Calculated properties

mTASK gives ScAgSe2 in C2/m, monoclinic a mean electron mass of 0.89 electron masses. vdW-DF-C09 gives Li2CdSiS2Se2 in Cc, monoclinic ((001) in-plane biaxial strain of +1.5%) a mean electron mass of 0.22 electron masses. DFT-r2SCAN predicts that TlCu7O4 in C2/m, monoclinic has a mean electron mass of 0.23 electron masses. r2SCAN-L gives Yb2O2Se in P-3m1, trigonal (at 3 gigapascals) (remark: doubtful) a mean electron mass of 0.44 electron masses. DFT-r2SCAN gives KScSiSe2S2 in P21 (on the lattice of KYSiSe2S2) (remark: doubtful) a mean electron mass of 2.03 electron masses. HISS gives cubic Hf3N4 a mean electron mass of 0.38 electron masses. DFT-r2SCAN gives TlRbK2Cl4 in P2/m, monoclinic a mean electron mass of 0.69 electron masses. DFT-r2SCAN gives AgH2OCl in Pmma, orthorhombic a mean electron mass of 0.38 electron masses.